First-principles data

Ga2O3 in the amorphous state, reaction Ga-O + H2S → Ga-SH + H-O of one molecule with one Ga-O bond, at one 1.85 Å bond picked as typical, with the attacked Ga bonded to 5 O, and the leaving O to 2 Ga at an angle of 126° to the bond, in the product | r2SCAN+rVV10 (remark: a learned potential made the glass; other bonds change too; the attacked bond doesn't fully break) | Ga–O distance (attacked atom to leaving atom): 1.95 Å | Ga(attacked)–S(molecule) distance: 2.54 Å | distance between the attacking molecule's sulfur and the transferring hydrogen: 3.54 Å | distance between the leaving O and the transferred H: 1.03 Å